Calculated properties

We ran LAK ΔSCF on r²SCAN geometries on a random atom in amorphous oxide of In and Ga in the atomic ratio 1:2 (undefected) (remark: not checked against measurements; a learned potential made the glass) and found that its ΔBE(O 1s) vs. the defect-free film's O mean, avg. of the 8 sites bonded to 2 In + 2 Ga is 0.02 eV, its ΔBE(O 1s) vs. the defect-free film's O mean, avg. of the 4 sites bonded to 3 In + 1 Ga is -0.17 eV and its ΔBE(O 1s) vs. the defect-free film's O mean, avg. of the 21 sites bonded to 1 In + 2 Ga is -0.06 eV.
We ran one-shot HSE06 on r²SCAN+rVV10 orbitals and geometries on a T-phase (P42/nmc) Hf0.5Zr0.5O2 (101) film with 6 layers of metal ions and vacuum on both sides (indexed on a 3.6 × 3.6 × 5.2 Å cell, Hf and Zr in alternate planes, bare, 2 In for Hf and 1 O vacancy per 45 Å² cell, dopants in the second cation layer) (remark: not checked against measurements; the doped film is only metastable) and found that its solution energy per In from bixbyite-type (C-type) In2O3, precipitating monoclinic HfO2 is 0.075 eV per In.